Computed values

crystal	space group	case	theory	energy relative to the I-42m order [meV/atom]
Cu₃SbTe₄	Fmm2	I-4 order	PET-OMat-S (machine-learned potential)	0.000